DFT results

non-crystalline In–Ga–Zn oxide with [In]:[Ga]:[Zn] = 3:1:2, metal atom (of those within 4 Å) whose 1s level changes most at interstitial H (charge +1)
functional: HSE06 ΔSCF on r2SCAN geometries
remark: not checked against measurements; a learned potential made the glass; some sites include a lasting rearrangement of the glass
1σ scatter in ΔEB(Zn 2p) over 6 sites where the atom is Zn: 0.44 eV

low-density a-InGaZnO4 model with ρ = 4.75 g·cm⁻³, metal atom (of those within 4 Å) whose 1s level changes most at interstitial H (charge +1)
functional: LAK ΔSCF on r2SCAN geometries
remark: not checked against measurements; a learned potential made the glass; some sites aren't minima in HSE06; some sites include a lasting rearrangement of the glass
1σ scatter in ΔEB(Zn 2p) over 11 sites where the atom is Zn: 0.32 eV

non-crystalline In–Ga–Zn oxide with [In]:[Ga]:[Zn] = 2:1:1, metal atom (of those within 4 Å) whose 1s level changes most at an O vacancy (charge +2)
functional: HSE06 ΔSCF on r2SCAN geometries
remark: not checked against measurements; a learned potential made the glass; some sites aren't minima in HSE06; most sites include a lasting rearrangement of the glass
1σ scatter in ΔEB(Zn 2p) over 9 sites where the atom is Zn: 0.17 eV

non-crystalline In-Zn oxide of metal composition In:Zn = 1:1, metal atom (of those within 4 Å) whose 1s level changes most at an O vacancy (charge +2)
functional: LAK ΔSCF on r2SCAN geometries
remark: not checked against measurements; a learned potential made the glass; some sites include a lasting rearrangement of the glass
1σ scatter in ΔEB(Zn 2p) over 9 sites where the atom is Zn: 0.32 eV

amorphous In-Ga-Zn oxide (In:Ga:Zn = 5:1:3), metal with a share of the trapped electrons at interstitial H (charge -1; with two electrons trapped on metals)
functional: HSE06 ΔSCF on r2SCAN geometries
remark: not checked against measurements; a learned potential made the glass; most sites may ionize in a larger cell; most sites include a lasting rearrangement of the glass; most sites are probably less stable than at charge +1
1σ scatter in ΔEB(Zn 2p) over 5 sites where the atom is Zn: 0.12 eV

non-crystalline In–Ga–Zn oxide with [In]:[Ga]:[Zn] = 4:2:3, metal with a share of the trapped electrons at an O vacancy holding one H (charge -1; with two electrons trapped on metals)
functional: r2SCAN ΔSCF
remark: not checked against measurements; a learned potential made the glass; most sites may ionize in a larger cell; most sites are probably less stable than at charge +1
1σ scatter in ΔEB(Zn 2p) over 4 sites where the atom is Zn: 0.21 eV